{"compound": "low-cristobalite SiO2 (101) facet terminated by single silanols at 4.9/nm²", "system": "C atom (in C2H5OSb; bonded to 3 H and C) of the adsorbed product of the step O-Sb(OEt)2* + H → O-Sb(OEt)* + EtOH (earlier: Sb(OEt)3 binds at O-H and loses OEt as EtOH), adsorbed at an areal density of 0.61/nm²", "method": "r2SCAN+rVV10", "remark": "the product may have lower forms", "length of the C–H bond [Å]": 1.09, "bond distance R(C–C) [Å]": 1.51, "z − z(top heavy atom of the adsorbate-free surface) [Å]": 1.3}
{"compound": "chlorinated (0001) surface of α-Al2O3 carrying 5.1 terminal (singly bonded) Cl and 5.1 bridging OH per nm²", "system": "C atom (in C4H10AlO; bonded to 3 H and C; 1.4 Å above the adsorbate-free surface's top heavy atom) of the adsorbed product of the step O-H* + AlMe2(OiPr) → O-AlMe(OiPr)* + CH4, adsorbed at an areal density of 0.73/nm²", "method": "r2SCAN+rVV10", "remark": "the product may have lower forms", "length of the C–H bond [Å]": 1.09, "bond distance R(C–C) [Å]": 1.51}
{"compound": "bare (110)-oriented tantalum surface", "system": "C atom (in C8H13Pt; bonded to H and 2 C, and to 2 Ta of the surface) of reacted Pt(MeCp)Me3 (split into C8H13Pt (on Ta) and CH3 (on Ta)), adsorbed at an areal density of 0.81/nm²", "method": "r2SCAN+rVV10", "remark": "other products may be lower", "length of the C–H bond [Å]": 1.14, "shortest C–C bond [Å]": 1.48, "d_max(C–C) [Å]": 1.54, "distance from C to the nearest surface Ta atom [Å]": 2.28, "longest C–Ta bond length to the surface [Å]": 2.44, "z − z(top heavy atom of the adsorbate-free surface) [Å]": 1.9}
{"compound": "anatase TiO2(001) hydroxylated to 4.7 terminal OH groups/nm²", "system": "C atom (bonded to 3 H and C) of intact adsorbed BuNH2, adsorbed at an areal density of 0.78/nm²", "method": "r2SCAN+rVV10", "remark": "the real surface's full reconstruction is left out; at best metastable, as a reacted form is lower", "length of the C–H bond [Å]": 1.09, "bond distance R(C–C) [Å]": 1.52, "z − z(top heavy atom of the adsorbate-free surface) [Å]": 2.7}